Crystal	Space group	Case	Method	Remark	Result
Nb2Si3C5	P3m1	Sb incorporated on the Si sublattice (Sb(Si)) (site 3 of 3), 16.7% Sb-doped	HISS	-	D(E) averaged from about 0.4 eV below to about 0.4 eV above EF 0.200 states/eV per atom
NbWSi3C5	P3m1	-	BEEF-vdW	-	D(E) averaged from about 0.4 eV below to about 0.4 eV above EF 0.306 states/eV per atom
TaMoS3Se	P3m1	neutral Mo vacancy (next to 3 S and 3 Se), 36-atom cell	rVV10	-	D(E) averaged from about 0.4 eV below to about 0.4 eV above EF 0.545 states/eV per atom
VMoSe4	P-3m1	-	r2SCAN+D3(BJ)	-	D(E) averaged from about 0.4 eV below to about 0.4 eV above EF 0.156 states/eV per atom; electron spin polarization in an energy window around EF -23.42 %; maximum local spin moment 1.089 μB
Al12W	Im-3	Be incorporated on the Al sublattice (Be(Al)), 4.17% Be-doped	r2SCAN meta-GGA	-	D(E) averaged from about 0.4 eV below to about 0.4 eV above EF 0.354 states/eV per atom
Ag7Al	P4/mmm	Zn substituting for Al, 1 in 4	r2SCAN meta-GGA	doubtful	D(E) averaged from about 0.4 eV below to about 0.4 eV above EF 0.289 states/eV per atom
Sn4PdPt	P4/mmm	Ag incorporated on the Pt sublattice (Ag(Pt)), sublattice concentration 1/4	DFT (PBEsol)	-	D(E) averaged from about 0.4 eV below to about 0.4 eV above EF 0.395 states/eV per atom
RhIn2S4	Imma	-	r2SCAN meta-GGA	-	D(E) averaged from about 0.4 eV below to about 0.4 eV above EF 0.251 states/eV per atom
211 MAX phase AlTa2C	-	Zr incorporated on the Ta sublattice (Zr(Ta)), 25% Zr-doped	HSE06 hybrid DFT	-	D(E) averaged from about 0.4 eV below to about 0.4 eV above EF 0.275 states/eV per atom
AgHfGe2	P4/nmm	-	BEEF-vdW	-	D(E) averaged from about 0.4 eV below to about 0.4 eV above EF 0.405 states/eV per atom
La2CrNiO6	R-3	-	AM05	-	D(E) averaged from about 0.4 eV below to about 0.4 eV above EF 0.466 states/eV per atom; electron spin polarization in an energy window around EF 77.49 %; maximum local spin moment 1.977 μB
Ru2Co4Cu	P3m1	Ag substituting for Ru (site 2 of 4), 25% Ag	WC	-	D(E) averaged from about 0.4 eV below to about 0.4 eV above EF 1.051 states/eV per atom; electron spin polarization in an energy window around EF -27.70 %; total spin magnetic moment of the cell 12.25 μB; maximum local spin moment 1.738 μB
ZrHf2S	Cmcm	-	DFT-LDA	-	D(E) averaged from about 0.4 eV below to about 0.4 eV above EF 0.635 states/eV per atom
TaW2SnS8	-	neutral S vacancy (next to 2 Sn and 1 W) in a sheet, 36-atom cell	DFT-LDA	-	D(E) averaged from about 0.4 eV below to about 0.4 eV above EF 0.242 states/eV per atom
Rh2MnTeO8	P2/m	neutral O monovacancy (V(O)) (next to 2 Rh and 1 Te), 24-atom supercell	r2SCAN meta-GGA	-	D(E) averaged from about 0.4 eV below to about 0.4 eV above EF 0.329 states/eV per atom; electron spin polarization in an energy window around EF 13.08 %; total spin magnetic moment of the cell 6.057 μB; maximum local spin moment 2.699 μB
Ga4InCu3Y2	P-4m2	neutral In on the Y site (In(Y)), 30-atom supercell	HSE06 hybrid DFT	-	D(E) averaged from about 0.4 eV below to about 0.4 eV above EF 0.296 states/eV per atom
B19 PdTi	-	Co incorporated on the Pd sublattice (Co(Pd)), 12.5% Co-doped	HSE06 hybrid DFT	doubtful: the cells may differ in a second way, such as a distortion that only some of them made, so their differences needn't come from the stated change	D(E) averaged from about 0.4 eV below to about 0.4 eV above EF 0.663 states/eV per atom
layered perovskite RuSr2O4	I4/mmm	P incorporated on the O sublattice (P(O)) (next to 1 Ru), sublattice concentration 1/20	N12	-	D(E) averaged from about 0.4 eV below to about 0.4 eV above EF 0.619 states/eV per atom
Bi4Pd3CaBa2	P-4m2	neutral Pd monovacancy (V(Pd)) (5-fold site), 30-atom supercell	OFR2	-	D(E) averaged from about 0.4 eV below to about 0.4 eV above EF 0.511 states/eV per atom
LaScNi10	Pmmm	neutral B interstitial, 24-atom cell	r2SCAN+rVV10	-	D(E) averaged from about 0.4 eV below to about 0.4 eV above EF 0.884 states/eV per atom; electron spin polarization in an energy window around EF -43.48 %; total spin magnetic moment of the cell 5.958 μB; maximum local spin moment 0.556 μB
TaMoCN	P-3m1	B substituting for C, 1 in 8	BLYP	-	D(E) averaged from about 0.4 eV below to about 0.4 eV above EF 0.329 states/eV per atom
RuCrMo2N4	P-3m1	O incorporated on the N sublattice (O(N)) (next to 3 Mo and 3 Ru), sublattice concentration 1/16	mBEEF	-	D(E) averaged from about 0.4 eV below to about 0.4 eV above EF 0.551 states/eV per atom; electron spin polarization in an energy window around EF -15.26 %; total spin magnetic moment of the cell 10.32 μB; maximum local spin moment 2.586 μB
AlB2-type ScB2	P6/mmm	-	MN12-L	-	D(E) averaged from about 0.4 eV below to about 0.4 eV above EF 0.271 states/eV per atom
Ga2InZr2	P4/mbm	Pb incorporated on the Ga sublattice (Pb(Ga)), sublattice concentration 1/12	r2SCAN meta-GGA	-	D(E) averaged from about 0.4 eV below to about 0.4 eV above EF 0.491 states/eV per atom